First-principles data

Calculations on a surface Mo atom (bonded to 2 O and 10 Mo, and to C of the adsorbate; 1.0 Å below the adsorbate-free surface's top heavy atom) beside reacted GaEt3 (split into C4H10Ga (on O) and C2H5 (on Mo)) on Mo(110) surface with a 1/2 ML (2×1) oxygen overlayer in threefold sites (adsorbate coverage of 0.89 per nm²) with PBEsol ΔSCF on r2SCAN+rVV10 geometries (remark: its lab check passed, but had no case like this; other products may be lower) yield a BE(Mo 3d5/2) relative to the Fermi edge with single-line experimental calibration of 228.32 eV and a Mo 3d5/2 binding energy shift relative to the substrate peak of 0.42 eV.
Calculations on gaseous MoSF4⁻ (doublet, anion of: tetrafluorosulfidomolybdenum) with ωB97X-D3(BJ) yield a q$_{Hirshfeld}$(Mo) of 0.70 e, a q$_{Hirshfeld}$(S) of -0.36 e, a partial charge per F atom (Hirshfeld) of -0.34 e, a Mo Hirshfeld spin population of 0.88, a S Hirshfeld spin population of -0.07 and a Hirshfeld ρ$_{s}$ per F atom of 0.05.
With DFT (r2SCAN), we obtain for Ta impurity at the (10-11) symmetric tilt boundary with [1-210] tilt axis in hexagonal close-packed Ru (Γ = 1/0.66 atoms/nm²) (remark: not checked against measurements) a surface segregation energy from a substitutional site in bulk Ru, solute at its most stable site on either fracture surface (negative if bound) of -0.32 eV.
With PBEsol ΔSCF on r2SCAN+rVV10 geometries, we obtain for a C atom (in C6H18HfN3; bonded to 3 H and N; one of 6 alike) of the adsorbed product of the step N-H* + HfCp(NMe2)3 → N-Hf(NMe2)3* + CpH on (0001) surface of β-Si$_{3}$N$_{4}$ with NH$_{2}$ and NH coverages of 6.0 and 6.0 nm⁻² (adsorbate coverage of 0.67 per nm²) (remark: its lab check passed, but had no case like this; the product may have lower forms) a binding energy E$_{b}$ of the carbon 1s level with respect to the vacuum level of the surface without adsorbates (calibrated to one measured line) of 289.21 eV.
With PBEsol (partly with r2SCAN force constants) + T-matrix and Boltzmann transport, we obtain for the point defect S$_{As}$ in zinc-blende AlAs [No. 216] ([defect] = 1×10²⁰ cm⁻³, q = +1, ignoring scattering from mobile carriers) (remark: the same calculation in r2SCAN missed its lab check on dopants that give free carriers; the defect's scattering is probably a little low) a κ$_{lat}$ at 300 K with boundary scattering (L = 20 nm) of 6.85 W/(m·K), a κ$_{lat}$ at 300 K with boundary scattering (L = 100 nm) of 15.5 W/(m·K) and a κ$_{lat}$ at 300 K with boundary scattering (L = 1000 nm) of 32.0 W/(m·K).
Calculations on the etch step (*O)3SiF + FNO(g) → (*O)2SiF2 + *ONO (FNO breaking the Si-O back bond) on SiO$_{2}$(101) (α-cristobalite, 4.9 F/nm²) (A$_{cell}$ = 1.63 nm²) with HSE06-D3(BJ)//r2SCAN+rVV10 with a ωB97M-V cluster correction (remark: not checked against measurements) yield a ΔE$_{ads}$ prior to reaction (< 0 when bound) of -0.19 eV and an energy of the product state with respect to the non-interacting reactants of 0.43 eV.
With rev-vdW-DF2//r2SCAN+rVV10, we obtain for RuO4 adsorbed on hydroxylated (0001) face of hexagonal wurtzite ZnO with OH in bridging positions at 5.6 groups per nm² (in-plane cell area 1.08 nm²) (remark: not checked against measurements; includes a rearrangement of the surface; the polar slab has an unscreened field) a ΔE$_{ads}$ for the molecularly adsorbed state (negative = stable) of -0.93 eV.
Calculations on an H atom (neighbours Zn at 1.77 Å (which has 4 O), In at 1.95 Å (5 O), In at 2.29 Å (5 O); nearest O at 2.77 and 2.81 Å) at an O vacancy holding one H (charge +1; as H on metal; the missing O was bonded to 2 In and 1 Zn; nearest metals Zn at 1.8 Å, In at 2.0 Å, In at 2.3 Å, In at 3.3 Å and Zn at 3.5 Å) in amorphous In-Ga-Zn oxide (In:Ga:Zn = 2:1:3) with HSE06 on r2SCAN geometries (remark: such values missed their lab check, which had only other elements; a learned potential made the glass) yield a ²H NMR quadrupolar coupling parameter C_Q of -0.037 MHz and a η$_{Q}$ of 0.74.
With rev-vdW-DF2, we obtain for the reaction HCl* → Cl* + H* on Al-terminated θ-CuAl2(001) precovered with 5.5 Cl per nm² (slab cell with a surface area of 1.46 nm²) (remark: this method missed its lab check on clean surfaces' barriers; the clean surface's value is doubtful) an E$_{TS}$(covered) − E$_{TS}$(clean), both relative to the gas phase of 0.17 eV.
With PBEsol on r2SCAN+rVV10 geometries, we obtain for free-standing HfO$_{2}$(111) (rhombohedral R3 parent phase, thickness of 5 cation layers) (indexed on a 5.1 × 5.1 × 5.1 Å cell, 1×2 cell, with 1 × (O²⁻ added on the positive face and O²⁻ taken off on the negative face) per 88 Å² cell, faces named by its polarization as cut) (remark: not checked against measurements; the film left that phase as it relaxed, and what it became depends on the search) a slab energy in excess of the bulk crystal divided by the total area of both surfaces of 0.864 J/m2, a total energy relative to the bulk m-phase (P21/c) of 430.0 meV per cation and a vacuum level difference between the polar faces (positive minus negative) of 0.01 eV.
Calculations on an isolated system of one neutral technetium atom and one neutral tellurium atom (pair potential normalized to the Coulomb repulsion of the bare nuclei, lowest electronic state obtained) with scalar-relativistic r2SCAN (remark: not checked against measurements) yield a ratio of the interatomic potential to the unscreened nuclear Coulomb repulsion at 0.8 Å of 0.0156, a ratio of the interatomic potential to the unscreened nuclear Coulomb repulsion at 0.9 Å of 0.0111 and a ratio of the interatomic potential to the unscreened nuclear Coulomb repulsion at 1 Å of 0.00802.
With binary-encounter-Bethe (BEB) theory on Hartree-Fock orbitals with an ωB97M-V threshold, we obtain for gaseous Ta(NEt)H3 (name: (ethylimido)trihydridotantalum) (remark: not checked against measurements; Hartree-Fock's electronic state may differ from DFT's) a total electron impact ionisation cross-section at 10 eV of 0.0749 Å², a total electron impact ionisation cross-section at 12 eV of 0.607 Å², a total electron impact ionisation cross-section at 15 eV of 2.23 Å², a total electron impact ionisation cross-section at 20 eV of 5.45 Å², a total electron impact ionisation cross-section at 30 eV of 9.72 Å² and a total electron impact ionisation cross-section at 50 eV of 12.9 Å².
Calculations on the reaction H* + H* → H2(g) (recombinative desorption) at an adatom and the nearest rest atom (N-H and In-H) on H-covered 2×2 InN(0001) with adsorbed N adatoms (in-plane supercell area 1.30 nm²) with r2SCAN+rVV10 (remark: not checked against measurements; a structure isn't fully relaxed) yield a net reaction energy to the desorbed, separated products of 2.67 eV and an E$_{des}$ of the gaseous product of 0.14 eV.
Calculations on interstitial H diffusion in zinc-blende ZnS (path: the lowest for long-range travel, charge +1) with DFT (r2SCAN) (remark: it may have changed its form; not checked against measurements) yield an E$_{m}$ at -2% biaxial (001) in-plane strain, most favourable orientation of 0.512 eV.
Calculations on the Σ13 (320)[001] symmetric tilt grain boundary in rock-salt HfN with RPBE (remark: not checked against measurements) yield an interfacial energy of the grain boundary of 1.705 J/m2.
With DFT (LDA), we obtain for O-deficient, N-doped tetragonal HfO$_{2}$ (P42/nmc) with 3.12% N on anion sites and 1.56% compensating vacancies on O sites (in its most stable orientation for a coherent match to the (111) plane of the polar polymorph under -2% biaxial strain, Hf$_{32}$O$_{61}$N$_{2}$ supercell) (remark: not checked against measurements; the tetragonal cell is distorted, and is tetragonal only on average) an ε$_{∞}$ (mean) of 5.26.
With DFT (r2SCAN), we obtain for the point defect Cu$_{Sc}$ in cubic Sc$_{2}$O$_{3}$ [No. 206] (site 8a, first coordination shell 6 × O, average site–O distance 2.12 Å) a Bader charge of the Cu atom in charge state +2 of 1.54 e, a Bader charge of the Cu atom in charge state +1 of 1.49 e, a Bader charge of the Cu atom in charge state 0 of 1.45 e, a Bader charge of the Cu atom in charge state -1 of 1.22 e and a Bader charge of the Cu atom in charge state -2 of 0.71 e.
Calculations on a surface Al atom (bonded to 6 Ru and 3 Al, and to F and C of the adsorbate; 0.1 Å above the adsorbate-free surface's top heavy atom) beside reacted CF (split into C (on Al and Ru) and F (on Al and Ru)) on bare RuAl(110) (coverage 1.00 per nm²) with PBEsol ΔSCF on r2SCAN+rVV10 geometries (remark: its lab check passed, but had no case like this; other products may be lower) yield an Al 2p3/2 binding energy shift relative to the substrate peak of 1.10 eV.
Calculations on the reaction O-H* + BCl3 → O-BCl2* + HCl (first ligand exchange) on hydroxylated (0001) surface of α-Al$_{2}$O$_{3}$ with a bridging OH density of 15.3 nm⁻² (in-plane supercell area 1.37 nm²) with HSE06-D3(BJ)//r2SCAN+rVV10 (remark: r2SCAN+rVV10 missed its lab check on barriers; other bonds change too) yield a reverse activation energy from the adsorbed products of 0.24 eV and an effective energy barrier including the desorption step (largest climb from any state to any later state) of 0.85 eV.
Calculations on gaseous Pd(allyl) (name: (allyl)palladium) with B2GP-PLYP-D3(BJ)//ωB97X-D3(BJ) (remark: not checked against measurements) yield a vertical IP of 6.34 eV, an adiabatic ionization energy (AIE) of 6.23 eV, an AEA (anion rearranges) of 1.05 eV and a VDE of the anion after isomerisation of 1.40 eV.
With r2SCAN+rVV10, we obtain for a neutral Pb atom on Si's site in H-terminated Si(001)-(2×1) under −3.0% biaxial strain (A$_{cell}$ = 2.22 nm²) (remark: its k-points omit Γ, so the gap may be too wide) a calculated gap of the thin slab with its surface states (with Pb in the sixth atomic layer) of 1.09 eV and a calculated gap of the thin slab with its surface states (with Pb in the ninth atomic layer) of 1.07 eV.
With PBE0-D3(BJ)//ωB97X-D3(BJ), we obtain for the gas-phase dissociative ionization e⁻ + MoMeCl2 → MoMeCl + Cl⁺ + 2 e⁻ (remark: not checked against measurements) a reaction threshold energy from thermochemistry at 0 K of 17.03 eV.
With r2SCAN with a full core hole, we obtain for an O atom (neighbours Ga at 1.76 Å (which has 3 O), In at 2.08 Å (5 O), Zn at 2.11 Å (4 O); 3.23 Å from the defect) at an O vacancy (charge +2; the missing O was bonded to 2 Ga and 2 Zn; nearest metals Zn at 2.4 Å, Ga at 2.4 Å, Zn at 2.5 Å, Ga at 3.0 Å and Zn at 3.1 Å) in amorphous In-Ga-Zn oxide (In:Ga:Zn = 1:3:6) (remark: such values missed their lab check; a learned potential made the glass) a ΔE$_{onset}$ (O K-edge XAS, relative to the same atom without the defect) of -0.41 eV and a defect-induced shift of the same atom's O K-edge absorption centroid of -0.05 eV.
Experiment gives Al3Nb (I4/mmm) a = 3.841, c = 8.641 Å. With DFT-PBEsol, we obtain for D022 Al$_{3}$Nb [No. 139] an a-axis lattice constant of 3.823 Å and a unit cell dimension c of 8.568 Å.
Calculations on gaseous ZrO2⁺ (doublet, cation of: zirconium dioxide) with ωB97X-D3(BJ) yield an ω_1 (harmonic, 3 modes in ascending order) of 201 1/cm, an ω_2 (harmonic, 3 modes in ascending order) of 637 1/cm and an ω_3 (harmonic, 3 modes in ascending order) of 1041 1/cm.
Calculations on ZrAl3-type Pd$_{3}$In (r2SCAN-optimized geometry) with HSE06 + Boltzmann transport with a constant mean free path (remark: the same calculation in r2SCAN missed its lab check) yield an ordinary low-field Hall coefficient R$_{H}$ for B ∥ a at 295 K (negative for electrons) of 14.3 ×10⁻¹⁰ m³/C, a low-field ordinary R$_{H}$ (295 K, H ∥ c) of 2.34 ×10⁻¹⁰ m³/C and a low-field ordinary Hall constant at 295 K, averaged over field directions (positive if hole-like) of 10.3 ×10⁻¹⁰ m³/C.
In experiments on Hf (α (hcp), P63/mmc), the vacancy formation energy is 2.45 eV. With r2SCAN+rVV10 on rescaled r2SCAN geometries, we obtain for the neutral point defect V$_{Hf}$ in Hf [No. 194] (remark: not checked against measurements) a formation energy of 2.66 eV.
With DLPNO-CCSD(T)/CBS//B3LYP-D4 plus ωB97M-V/SMD solvation with no outer waters, we obtain for the formation of [Al(H$_{3}$SiO$_{4}$)(H$_{2}$O)$_{5}$]²⁺ from [Al(H$_{2}$O)$_{6}$]³⁺ and H$_{3}$SiO$_{4}$⁻ in aqueous solution with release of H$_{2}$O (ligand, in any protonation state: silicate) (remark: the same calculation in ωB97M-V/SMD missed its lab check; the method's mean absolute error on like measurements is 9.5 log units) a log10 of the stability constant at 25 °C of 19.6.
With DFT (r2SCAN), we obtain for a free-standing 0.61 nm diameter [100] nanowire of NbP [I41md] (6 atoms per repeat, as Nb3P3) (remark: this method missed its lab check on elements' work functions) a work function of 4.19 eV.
Calculations on an isolated system of one neutral iron atom and one neutral ruthenium atom (energies in the center-of-mass system, collision at zero impact parameter, lowest state found) with scalar-relativistic LDA (remark: not checked against measurements) yield a distance of closest approach at 1 eV of 1.490 Å, a distance of closest approach at 3 eV of 1.444 Å, a distance of closest approach at 10 eV of 1.342 Å, a distance of closest approach at 30 eV of 1.198 Å, a distance of closest approach at 100 eV of 0.996 Å and a distance of closest approach at 300 eV of 0.796 Å.
With scalar-relativistic PBE0, we obtain for an isolated system of one neutral helium atom and one neutral cesium atom (energies in the center-of-mass system, collision at zero impact parameter, lowest state found) (remark: not checked against measurements) a distance of closest approach at 1000 eV of 0.294 Å and a distance of closest approach at 3000 eV of 0.170 Å.
With DFT (r2SCAN), we obtain for an O atom (neighbours Ga at 1.85 Å (which has 4 O), Ga at 1.86 Å (4 O), In at 2.14 Å (5 O)) in amorphous InGaZnO4 of low density (5.24 g/cm³) (defect-free, quenched sample 7) (remark: not checked against measurements; a learned potential made the glass) an initial-state ΔBE(O 1s) vs. the O mean in the defect-free film of 0.28 eV.